Simulation summary

r2SCAN predicts that a germanium-for-yttrium substitution paired with a native oxygen interstitial in cubic Y2O3 in Ia-3 (charge +2, C1 symmetry, local vibrational mode: the only one found about its light atoms, mainly a stretch of O-O) (remark: its lab check passed, but had no case like this) has a Δω_harm (¹⁶O → ¹⁸O at the defect O) of -23.7 cm⁻¹ and a Δω_harm (¹⁶O → ¹⁸O, one O at 1.43 Å from the defect O) of -24.5 cm⁻¹.
HSE06 gives a chlorine-for-carbon substitution paired with a magnesium-for-silicon substitution in 4H-SiC in P63mc (4H polytype, charge 0, spin 1/2, on the hexagonal site of C and the quasi-cubic site of Si, about C1 symmetry, nucleus: Si with 4 C at 1.88 to 1.89 Å and 1 Si at 2.61 Å, 2.61 Å from the atom with the most spin) a spin density integrated over the atom's Voronoi cell of 0.057 electrons, a s-projected spin magnetization within the atom's PAW sphere of 0.003 electrons, a p-projected spin magnetization within the atom's PAW sphere of 0.003 electrons and an atomic d spin population ρd (PAW sphere) of 0.014 electrons.
HSE06 gives an oxygen vacancy in theta-Al2O3 (O site with Al coordination number 3 and average bond distance 1.79 Å, supercell moment 0 μB for charge 0, 1 μB for charge -1) (remark: such energies were too low in their lab check) a vertical photoionization energy for electron emission from charge state -1 of 1.31 eV and a vertical emission energy for radiative hole capture at charge state -1 of 5.26 eV.
r2SCAN with semicore states gives an O atom (bonded to 3 In and 1 Zn at 2.09 to 2.38 Å) in In-Zn-O in the amorphous phase (In:Zn at. ratio 2:1) (defect-free, melt-quenched sample 7) (remark: such values missed their lab check; a learned potential made the glass) a ¹⁷O quadrupolar coupling constant C_Q of 3.82 MHz.
HSE06 on r2SCAN geometries predicts that an O atom (bonded to 2 Ga and 1 Zn; 2.80 Å from the defect) at an O vacancy holding two H (charge +2; as one H on metal and a hydroxyl; the missing O was bonded to 1 Ga and 2 Zn; nearest metals Ga at 1.9 Å, Zn at 2.0 Å, Zn at 2.5 Å, Ga at 3.3 Å and Zn at 3.4 Å) in a-InGaZnO (In:Ga:Zn = 1:1:2) (remark: such values missed their lab check; a learned potential made the glass) has a ¹⁷O quadrupolar coupling constant C_Q of 5.42 MHz.
HSE06-D3(BJ)//r2SCAN+rVV10 predicts that the reaction O-ZnCl* + H2O → O-Zn(OH)* + HCl (co-reactant's ligand exchange; following O-H* + ZnCl2 → O-ZnCl* + HCl; the grafted Zn is bonded to one O and one OH of the surface) on α-cristobalite SiO2(101) slab with 4.9 single Si–OH groups per square nanometer of surface (1.63 nm² supercell) has a slab ε_LUMO referenced to the vacuum level (after the step, any evolved gas removed) of -1.64 eV.
LAK with a full core hole on r2SCAN geometries predicts that an O atom (neighbours Ga at 1.89 Å (which has 4 O), Ga at 1.97 Å (4 O), In at 2.20 Å (5 O); 1.97 Å from the defect) at an O vacancy (charge +2; the missing O was bonded to 1 In and 2 Ga; nearest metals Ga at 2.0 Å, In at 2.0 Å, Ga at 3.0 Å, Ga at 3.1 Å and Ga at 3.5 Å) in a-InGaZnO (In:Ga:Zn = 2:3:1) (remark: such values missed their lab check; a learned potential made the glass) has a ΔE_onset (O K-edge XAS, relative to the same atom without the defect) of -0.38 eV and an O K-edge XANES centroid shift (same atom, with defect minus without) of -0.22 eV.
TASK gives one C atom replacing O in the vicinity of the bixbyite-type In2O3(001)/amorphous Al2O3 interface (at a depth of 0.4 Å in amorphous Al2O3 from interface 1) (remark: one site in one model; a metastable level in HSE06; the defect moves or rebonds away from this site; includes a wider rearrangement of the stack; the same calculation in HSE06 missed its lab check) an ε(+6/+5) relative to the valence band maximum of bixbyite In2O3 of 1.38 eV.
ωB97M-V//ωB97X-D3(BJ) predicts that the product complex for the gas-phase protonolysis reaction InCl2I + HI → InClI2 + HCl (spin-zero state) (remark: not checked against measurements) has a H(298 K) − ΣH(free reactants, 298 K) of -55.9 kJ mol⁻¹.
optB86b-vdW on r2SCAN geometries predicts that Li in solid solution in RuTi in Pm-3m (rich limits from the elemental reference phases or the onset of spontaneous vacancy formation, neglecting secondary compound phases) (remark: the same calculation in r2SCAN missed its lab check; this route is in doubt) has an equilibrium activation energy for diffusion by the Ru vacancy mechanism, relative to its most stable site (Ru-rich limit) of 8.69 eV and a Q (V_Ru mechanism, equilibrium, Ti-rich, from the most stable site) of 5.14 eV.
RPBE on r2SCAN geometries predicts that a hafnium-for-ruthenium substitution in Ru2Al3 in I4/mmm (rich limits from the elemental reference phases or the onset of spontaneous vacancy formation, neglecting secondary compound phases) (remark: not checked against measurements) has a solution energy of Hf under Ru-rich conditions, relative to bulk Hf of 1.40 eV and a solution energy of Hf under Al-rich conditions, relative to bulk Hf of -0.29 eV.
transition-state theory on r2SCAN+rVV10 predicts that the reaction Ca-O + H2 → Ca-H + H-O of one molecule with one Ca-O bond in vitreous CaMgSi2O6 (at one 2.45 Å bond picked for a low product, with the attacked Ca bonded to 5 O, and the leaving O to 1 Si, 1 Mg and 1 Ca at angles of 98° and 137° to the bond) (remark: not checked against measurements; a learned potential made the glass; other bonds change too; may be several orders of magnitude too high; the search is unsure in glasses with a metal; no tunnelling or back reaction) has a log10(r/s⁻¹) for the per-bond rate r at 25 °C and an equilibrium gas pressure of 1 bar of -14.8.